First-principles data

At the r2SCAN level, orthorhombic Sn$_{2}$Ca$_{3}$O$_{7}$ (Cmc2$_{1}$) (at 300 K) shows a lattice thermal conductivity within one 100 nm grain (a) of 2.8 W/(m K), a lattice thermal conductivity within one 100 nm grain (b) of 3.5 W/(m K) and a lattice thermal conductivity within one 100 nm grain (c) of 3.9 W/(m K).

According to r2SCAN+rVV10, orthorhombic Bi$_{2}$MgSrBa (Cmc2$_{1}$) (at 600 K) has a lattice thermal conductivity within one 100 nm grain (a) of 0.84 W/(m K), a lattice thermal conductivity within one 100 nm grain (b) of 0.54 W/(m K) and a lattice thermal conductivity within one 100 nm grain (c) of 0.49 W/(m K).

At the r2SCAN level, trigonal Nd$_{2}$O$_{2}$S (P$\bar{3}$m1) (at 300 K) shows a lattice thermal conductivity within one 100 nm grain (a) of 9.0 W/(m K), a lattice thermal conductivity within one 100 nm grain (b) of 9.0 W/(m K) and a lattice thermal conductivity within one 100 nm grain (c) of 4.7 W/(m K).

At the r2SCAN+U level, olivine-type CoPO$_{4}$ (at 300 K) shows a lattice thermal conductivity within one 100 nm grain (a) of 4.5 W/(m K), a lattice thermal conductivity within one 100 nm grain (b) of 4.5 W/(m K) and a lattice thermal conductivity within one 100 nm grain (c) of 4.7 W/(m K).

At the r2SCAN level, monoclinic YKSiS$_{4}$ (P2$_{1}$) (at 600 K) shows a lattice thermal conductivity within one 100 nm grain (a) of 0.79 W/(m K), a lattice thermal conductivity within one 100 nm grain (b) of 0.74 W/(m K) and a lattice thermal conductivity within one 100 nm grain (c) of 0.37 W/(m K).

According to r2SCAN+rVV10, rhombohedral TiP$_{2}$Se$_{6}$ (R3) (at 600 K) has a lattice thermal conductivity within one 100 nm grain (a) of 1.9 W/(m K), a lattice thermal conductivity within one 100 nm grain (b) of 1.9 W/(m K) and a lattice thermal conductivity within one 100 nm grain (c) of 0.40 W/(m K).

At the r2SCAN level, rhombohedral WNb$_{2}$Ba$_{4}$O$_{12}$ (R3m) (at 600 K) shows a lattice thermal conductivity within one 100 nm grain (a) of 1.6 W/(m K), a lattice thermal conductivity within one 100 nm grain (b) of 1.6 W/(m K) and a lattice thermal conductivity within one 100 nm grain (c) of 1.0 W/(m K).

At the r2SCAN+U level, rhombohedral Fe$_{4}$CoMgO$_{8}$ (R3m) (at 600 K) shows a lattice thermal conductivity within one 100 nm grain (a) of 5.4 W/(m K), a lattice thermal conductivity within one 100 nm grain (b) of 5.4 W/(m K) and a lattice thermal conductivity within one 100 nm grain (c) of 5.0 W/(m K).

At the r2SCAN level, hexagonal BaGeTeO$_{6}$ (P$\bar{6}$c2) (at 600 K) shows a lattice thermal conductivity within one 100 nm grain (a) of 4.4 W/(m K), a lattice thermal conductivity within one 100 nm grain (b) of 4.4 W/(m K) and a lattice thermal conductivity within one 100 nm grain (c) of 2.1 W/(m K).

At the r2SCAN level, Gd2S3-type Sc2O3 (Pnma) (at 300 K) shows a lattice thermal conductivity within one 100 nm grain (a) of 3.2 W/(m K), a lattice thermal conductivity within one 100 nm grain (b) of 5.9 W/(m K) and a lattice thermal conductivity within one 100 nm grain (c) of 2.2 W/(m K).

At the r2SCAN level, monoclinic AlScCaSiO$_{6}$ (C2) (at 300 K) shows a lattice thermal conductivity within one 100 nm grain (a) of 3.7 W/(m K), a lattice thermal conductivity within one 100 nm grain (b) of 3.6 W/(m K) and a lattice thermal conductivity within one 100 nm grain (c) of 5.7 W/(m K).

At the r2SCAN+rVV10 level, rhombohedral Sc$_{2}$GeBr$_{2}$ (R$\bar{3}$m) (at 600 K) shows a lattice thermal conductivity within one 100 nm grain (a) of 3.5 W/(m K), a lattice thermal conductivity within one 100 nm grain (b) of 3.5 W/(m K) and a lattice thermal conductivity within one 100 nm grain (c) of 0.38 W/(m K).

According to r2SCAN+rVV10, orthorhombic Cs$_{2}$S$_{3}$ (Cmc2$_{1}$) (at 300 K) has a lattice thermal conductivity within one 100 nm grain (a) of 0.57 W/(m K), a lattice thermal conductivity within one 100 nm grain (b) of 0.67 W/(m K) and a lattice thermal conductivity within one 100 nm grain (c) of 0.45 W/(m K).

At the r2SCAN level, orthorhombic MnBaO$_{2}$Se (Cmcm) (at 600 K) shows a lattice thermal conductivity within one 100 nm grain (a) of 2.5 W/(m K), a lattice thermal conductivity within one 100 nm grain (b) of 0.90 W/(m K) and a lattice thermal conductivity within one 100 nm grain (c) of 7.6 W/(m K).

According to r2SCAN, orthorhombic BeCdSe$_{2}$ (Pna2$_{1}$) (at 600 K) has a lattice thermal conductivity within one 100 nm grain (a) of 1.4 W/(m K), a lattice thermal conductivity within one 100 nm grain (b) of 1.8 W/(m K) and a lattice thermal conductivity within one 100 nm grain (c) of 1.6 W/(m K).

At the r2SCAN level, orthorhombic TaInBa$_{4}$O$_{8}$ (Cmmm) (at 600 K) shows a lattice thermal conductivity within one 100 nm grain (a) of 1.7 W/(m K), a lattice thermal conductivity within one 100 nm grain (b) of 1.3 W/(m K) and a lattice thermal conductivity within one 100 nm grain (c) of 1.6 W/(m K).

According to r2SCAN, monoclinic RhCa$_{2}$SbO$_{6}$ (P2$_{1}$/c) (at 600 K) has a lattice thermal conductivity within one 100 nm grain (a) of 2.9 W/(m K), a lattice thermal conductivity within one 100 nm grain (b) of 3.1 W/(m K) and a lattice thermal conductivity within one 100 nm grain (c) of 2.7 W/(m K).

According to r2SCAN, Sr2GdCu2RuO8 (P4/mbm) (at 300 K) (remark: metallic, and in good metals electrons carry most of the heat; the lattice part leaves out scattering by electrons, so may be too high) has a lattice thermal conductivity within one 100 nm grain (a) of 3.6 W/(m K), a lattice thermal conductivity within one 100 nm grain (b) of 3.6 W/(m K) and a lattice thermal conductivity within one 100 nm grain (c) of 1.7 W/(m K).

At the r2SCAN level, CaPd(CO3)2 (R-3) (at 300 K) shows a lattice thermal conductivity within one 100 nm grain (a) of 4.3 W/(m K), a lattice thermal conductivity within one 100 nm grain (b) of 4.3 W/(m K) and a lattice thermal conductivity within one 100 nm grain (c) of 3.4 W/(m K).

According to r2SCAN+U, monoclinic MnNaSi$_{2}$O$_{6}$ (C2/c) (at 600 K) has a lattice thermal conductivity within one 100 nm grain (a) of 3.1 W/(m K), a lattice thermal conductivity within one 100 nm grain (b) of 3.2 W/(m K) and a lattice thermal conductivity within one 100 nm grain (c) of 4.6 W/(m K).

According to r2SCAN, trigonal LaYO$_{2}$CN$_{2}$ (P3m1) (at 300 K) has a lattice thermal conductivity within one 100 nm grain (a) of 4.7 W/(m K), a lattice thermal conductivity within one 100 nm grain (b) of 4.7 W/(m K) and a lattice thermal conductivity within one 100 nm grain (c) of 2.6 W/(m K).

According to r2SCAN+rVV10, NaSrAs (P-62m) (at 300 K) has a lattice thermal conductivity within one 100 nm grain (a) of 1.9 W/(m K), a lattice thermal conductivity within one 100 nm grain (b) of 1.9 W/(m K) and a lattice thermal conductivity within one 100 nm grain (c) of 2.6 W/(m K).

At the r2SCAN level, orthorhombic CoGe (Pnma) (at 600 K) shows a lattice thermal conductivity within one 100 nm grain (a) of 7.7 W/(m K), a lattice thermal conductivity within one 100 nm grain (b) of 5.2 W/(m K) and a lattice thermal conductivity within one 100 nm grain (c) of 5.3 W/(m K).

According to r2SCAN, orthorhombic RbDyS$_{2}$O$_{8}$ (Pnna) (at 600 K) has a lattice thermal conductivity within one 100 nm grain (a) of 1.1 W/(m K), a lattice thermal conductivity within one 100 nm grain (b) of 0.46 W/(m K) and a lattice thermal conductivity within one 100 nm grain (c) of 1.4 W/(m K).

According to r2SCAN, scheelite YbPO$_{4}$ (at 600 K) has a lattice thermal conductivity within one 100 nm grain (a) of 3.1 W/(m K), a lattice thermal conductivity within one 100 nm grain (b) of 3.1 W/(m K) and a lattice thermal conductivity within one 100 nm grain (c) of 2.1 W/(m K).

According to r2SCAN+rVV10, tetragonal Al$_{2}$MgTe$_{4}$ (I$\bar{4}$) (at 600 K) has a lattice thermal conductivity within one 100 nm grain (a) of 1.5 W/(m K), a lattice thermal conductivity within one 100 nm grain (b) of 1.5 W/(m K) and a lattice thermal conductivity within one 100 nm grain (c) of 2.0 W/(m K).

According to r2SCAN+rVV10, trigonal ordered Ba$_{0.5}$Ca$_{0.5}$AgAs (P$\bar{3}$m1) (at 300 K) has a lattice thermal conductivity within one 100 nm grain (a) of 1.8 W/(m K), a lattice thermal conductivity within one 100 nm grain (b) of 1.8 W/(m K) and a lattice thermal conductivity within one 100 nm grain (c) of 1.0 W/(m K).

According to r2SCAN, monoclinic SrMg$_{3}$P$_{4}$O$_{14}$ (P2$_{1}$/c) (at 600 K) has a lattice thermal conductivity within one 100 nm grain (a) of 1.9 W/(m K), a lattice thermal conductivity within one 100 nm grain (b) of 1.6 W/(m K) and a lattice thermal conductivity within one 100 nm grain (c) of 1.9 W/(m K).

At the r2SCAN+U+rVV10 level, monoclinic RhCrBr$_{6}$ (C2) (at 600 K) shows a lattice thermal conductivity within one 100 nm grain (a) of 2.2 W/(m K), a lattice thermal conductivity within one 100 nm grain (b) of 2.1 W/(m K) and a lattice thermal conductivity within one 100 nm grain (c) of 0.54 W/(m K).

According to r2SCAN+U, tetragonal V$_{4}$CaO$_{9}$ (P4/n) (at 600 K) has a lattice thermal conductivity within one 100 nm grain (a) of 4.2 W/(m K), a lattice thermal conductivity within one 100 nm grain (b) of 4.2 W/(m K) and a lattice thermal conductivity within one 100 nm grain (c) of 1.9 W/(m K).

According to r2SCAN+rVV10, ScOI (C2/m) (at 300 K) has a lattice thermal conductivity within one 100 nm grain (a) of 0.44 W/(m K), a lattice thermal conductivity within one 100 nm grain (b) of 5.9 W/(m K) and a lattice thermal conductivity within one 100 nm grain (c) of 3.4 W/(m K).

According to r2SCAN+rVV10, orthorhombic Sn$_{2}$ZrSe$_{4}$ (Pbam) (at 300 K) has a lattice thermal conductivity within one 100 nm grain (a) of 0.36 W/(m K), a lattice thermal conductivity within one 100 nm grain (b) of 0.41 W/(m K) and a lattice thermal conductivity within one 100 nm grain (c) of 2.5 W/(m K).